Q: What does r²SCAN give for Rb$_{2}$AsGeH (space group P2$_{1}$/m, #11) (with the lattice vectors of Rb$_{2}$AsSnH)?
A: The Hill-averaged shear modulus G$_{H}$ is 8.37 GPa, the polycrystalline Young's modulus (Hill) is 20.26 GPa, the ν$_{VRH}$ is 0.209, the longitudinal wave speed c$_{L}$ in a polycrystal is 2.615 km/s, the transverse elastic wave velocity in the polycrystal is 1.585 km/s and the Debye temperature from elastic constants is 164.5 K.

Q: What does PET-OMat-S (machine-learned potential) give for Na$_{2}$PdS$_{2}$ (space group Cmc2$_{1}$, #36)?
A: The Hill-averaged shear modulus G$_{H}$ is 14.83 GPa, the polycrystalline Young's modulus (Hill) is 39.48 GPa, the ν$_{VRH}$ is 0.331, the longitudinal wave speed c$_{L}$ in a polycrystal is 4.093 km/s, the transverse elastic wave velocity in the polycrystal is 2.057 km/s and the Debye temperature from elastic constants is 250.9 K.

Q: What does PET-MAD-S 1.6 (machine-learned potential) give for TiZr$_{2}$Cu (space group P4mm, #99)?
A: The Hill-averaged shear modulus G$_{H}$ is 34.95 GPa, the polycrystalline Young's modulus (Hill) is 93.54 GPa, the elastic stiffness constant C$_{11}$ is 141.0 GPa, the elastic stiffness constant C$_{12}$ is 67.44 GPa, the elastic stiffness constant C$_{13}$ is 82.57 GPa and the elastic stiffness constant C$_{33}$ is 120.4 GPa.

Task: estimate the PET-OMat-S (machine-learned potential) result for Cs2GeClBr5 (space group I4mm).
Answer: Hill-averaged shear modulus G$_{H}$ 3.75 GPa, polycrystalline Young's modulus (Hill) 9.68 GPa, elastic stiffness constant C$_{11}$ 13.07 GPa, elastic stiffness constant C$_{12}$ 4.12 GPa, elastic stiffness constant C$_{13}$ 5.94 GPa and elastic stiffness constant C$_{33}$ 11.62 GPa

Q: What does MACE-MPA-0 (machine-learned potential) give for NbCo$_{3}$NiAg (space group Cc, #9)?
A: The Hill-averaged shear modulus G$_{H}$ is 87.19 GPa, the polycrystalline Young's modulus (Hill) is 228.7 GPa, the highest phonon frequency at q = 0 for the cell used in the calculation is 304.8 cm^-1, the ΔE relative to the R3m configuration is -0.077 meV/atom, the ν$_{VRH}$ is 0.312 and the longitudinal wave speed c$_{L}$ in a polycrystal is 5.819 km/s.

Q: What does PET-OMat-S (machine-learned potential) give for NiCu4 (space group I4/mmm)?
A: The Hill-averaged shear modulus G$_{H}$ is 57.27 GPa, the polycrystalline Young's modulus (Hill) is 153.0 GPa, the elastic stiffness constant C$_{11}$ is 247.0 GPa, the elastic stiffness constant C$_{12}$ is 78.79 GPa, the elastic stiffness constant C$_{13}$ is 138.2 GPa and the elastic stiffness constant C$_{33}$ is 191.1 GPa.

Task: estimate the SevenNet-0 (machine-learned potential) result for Ta$_{2}$Re (space group I4/mmm, #139).
Answer: Hill-averaged shear modulus G$_{H}$ 34.29 GPa, polycrystalline Young's modulus (Hill) 97.86 GPa, elastic stiffness constant C$_{11}$ 270.3 GPa, elastic stiffness constant C$_{12}$ 231.2 GPa, elastic stiffness constant C$_{13}$ 207.3 GPa and elastic stiffness constant C$_{33}$ 222.8 GPa

Task: estimate the EAM (force field) result for Co$_{2}$AgCu (space group Cm, #8).
Answer: Hill-averaged shear modulus G$_{H}$ 40.89 GPa, polycrystalline Young's modulus (Hill) 111.4 GPa, highest phonon frequency at q = 0 for the cell used in the calculation 274.3 cm^-1, ΔE relative to the P4mm configuration 4.506 meV/atom, ν$_{VRH}$ 0.363 and longitudinal wave speed c$_{L}$ in a polycrystal 4.551 km/s

Q: What does MACE-MPA-0 (machine-learned potential) give for RhNi$_{3}$ (space group Pmmn, #59)?
A: The Hill-averaged shear modulus G$_{H}$ is 82.87 GPa, the polycrystalline Young's modulus (Hill) is 219.3 GPa, the ν$_{VRH}$ is 0.323, the longitudinal wave speed c$_{L}$ in a polycrystal is 5.701 km/s, the transverse elastic wave velocity in the polycrystal is 2.913 km/s and the Debye temperature from elastic constants is 426.1 K.

Task: estimate the EAM (force field) result for W$_{3}$Mo$_{4}$ (space group I4/mmm, #139).
Answer: Hill-averaged shear modulus G$_{H}$ 136.1 GPa, polycrystalline Young's modulus (Hill) 353.9 GPa, elastic stiffness constant C$_{11}$ 487.4 GPa, elastic stiffness constant C$_{12}$ 196.7 GPa, elastic stiffness constant C$_{13}$ 198.6 GPa and elastic stiffness constant C$_{33}$ 491.8 GPa

Task: estimate the SevenNet-0 (machine-learned potential) result for Cd$_{2}$Zn$_{3}$Se$_{3}$Te$_{2}$ (space group R3m, #160).
Answer: Hill-averaged shear modulus G$_{H}$ 14.93 GPa, polycrystalline Young's modulus (Hill) 40.23 GPa, elastic stiffness constant C$_{11}$ 65.39 GPa, elastic stiffness constant C$_{12}$ 32.49 GPa, elastic stiffness constant C$_{13}$ 30.75 GPa and elastic stiffness constant C$_{33}$ 77.48 GPa

Q: What does PET-MAD-S 1.6 (machine-learned potential) give for Nb$_{4}$Au$_{3}$ (space group P6/mmm, #191)?
A: The Hill-averaged shear modulus G$_{H}$ is 72.31 GPa, the polycrystalline Young's modulus (Hill) is 192.8 GPa, the elastic stiffness constant C$_{11}$ is 297.3 GPa, the elastic stiffness constant C$_{12}$ is 169.9 GPa, the elastic stiffness constant C$_{13}$ is 121.3 GPa and the elastic stiffness constant C$_{33}$ is 313.1 GPa.